Calculated properties

Compound  Space group  Case  Theory  Remark  Result
ordered Cs1.5Rb0.5Te  P-4m2  neutral Cs vacancy (V_Cs) (site 2 of 3), 24-atom simulation cell, with respect to the elemental phases  DFT-r2SCAN  -  energy of formation 2.82 eV
Co5Ag3  P1  Au dopant on an Ag site (Au_Ag) (next to 6 Ag and 6 Co), 1/12 substitution  HSE12s  doubtful: the cells may be in different spin or electronic states, so their differences needn't come from the stated change  DOS near EF (about ±0.4 eV) 0.229 states/eV per atom; degree of spin polarisation around EF -11.99 %; total magnetic moment per cell 43.5 μ_B; largest on-site spin moment 2.487 μ_B